Calculated properties

We ran optB88-vdW//rev-vdW-DF2 on the reaction SiCl3N(C(CH3)(NCH3))(CH3)* → Me-amd* + SiCl3* on Si-terminated NiSi2(111) (Me-amd: N,N'-dimethylacetamidinate) (remark: the same calculation in rev-vdW-DF2 missed its lab check; only an estimate, as no saddle converged) and found that its transition-state energy referenced to the vapour-phase reactant is 0.24 eV. We ran r2SCAN+rVV10//rev-vdW-DF2 on the reaction HCOOH* → COOH* + H* on Ru(0001) precovered with 1.3 (EtCp) per nm² (1.59 nm² cell) (remark: the same calculation in rev-vdW-DF2 missed its lab check on clean surfaces' barriers; any barrier to entering the layer is left out; the top lies below the separated reactants or products) and found that its transition-state energy referenced to the vapour-phase reactant is -0.94 eV. We ran optB88-vdW//rev-vdW-DF2 on the fragmentation of adsorbed Ta(CH3)3Cl2 into Ta(CH3)2Cl2 and CH3 adspecies on Al-terminated Al3Ta(110) (remark: the same calculation in rev-vdW-DF2 missed its lab check; DFT didn't follow the whole path) and found that its transition-state energy referenced to the vapour-phase reactant is -0.28 eV. We ran r2SCAN+rVV10//rev-vdW-DF2 on the reaction Al(C2H5)3* → Al(C2H5)2* + C2H5* on Al/Ni-terminated NiAl(110) precovered with 5.3 C2H5 per nm² (supercell area of 0.94 nm²) (remark: the same calculation in rev-vdW-DF2 missed its lab check on clean surfaces' barriers; counts from the reactant's rearranged layer; the top may be too high, as its layer is in a higher form than the reactant's) and found that its transition-state energy referenced to the vapour-phase reactant is 0.88 eV. When the reaction Mo(C6H6)2* → Mo(cyclo[CCHCHCHCHCH])(C6H6)* + H* on Mo(110) precovered with 1.1 C6H6 per nm² (1.75 nm² cell) is calculated with rev-vdW-DF2 (remark: this method missed its lab check on clean surfaces' barriers; any barrier to entering the layer is left out), the transition-state energy referenced to the vapour-phase reactant is -0.99 eV. We ran RPBE//rev-vdW-DF2 on the surface reaction SiBr2Cl2(a) → SiBrCl2(a) + Br(a) on the Si termination of hexagonal MoSi2(10-11) (remark: the surface itself rearranges) and found that its transition-state energy referenced to the vapour-phase reactant is 1.20 eV. When the surface reaction SiH2F2* → SiHF2* + H* on the Si-terminated IrSi(011) surface (axes b < a < c) is calculated with RPBE//rev-vdW-DF2 (remark: the path may rise further; only an estimate, as no saddle converged; further bonds break past the saddle), the transition-state energy referenced to the vapour-phase reactant is 0.41 eV. We ran RPBE//rev-vdW-DF2 on the reaction AlH2(acac)* → AlH2* + acac* on Al-terminated θ-CuAl2(001) (acac: acetylacetonate) (remark: DFT didn't follow the whole path) and found that its transition-state energy referenced to the vapour-phase reactant is 0.10 eV. When the elementary step SiI2* + * → SiI* + I* on tetragonal WSi2(112) with Si termination is calculated with rev-vdW-DF2 (remark: this method missed its lab check; the saddle is mainly another motion than the bond's breaking), the transition-state energy referenced to the vapour-phase reactant is -2.42 eV. We ran r2SCAN+rVV10//rev-vdW-DF2 on the reaction BH3* → BH2* + H* on Rh(111) precovered with 23.8 B per nm² (1.01 nm² cell) (remark: the same calculation in rev-vdW-DF2 missed its lab check on clean surfaces' barriers; the layer has a lower arrangement that the search missed; the surface itself rearranges; counts from the reactant's rearranged layer; the top may be too high, as its layer is in a higher form than the reactant's; the slab's lower magnetic state isn't used) and found that its transition-state energy referenced to the vapour-phase reactant is -2.06 eV and its difference in gas-referenced transition-state energy between the covered and clean surfaces (covered − clean) is 0.88 eV. We ran RPBE//rev-vdW-DF2 on the reaction Co(CH2CHCH2)(CO)3* → Co(CO)3* + CH2CHCH2* on Si-terminated CoSi2(111) (remark: DFT didn't follow the whole path) and found that its transition-state energy referenced to the vapour-phase reactant is 1.37 eV. When dissociation of adsorbed SiBrCl3 into SiCl3* and Br* on Si-terminated Mo5Si3(110) is calculated with RPBE//rev-vdW-DF2 (remark: DFT didn't follow the whole path), the transition-state energy referenced to the vapour-phase reactant is 1.02 eV.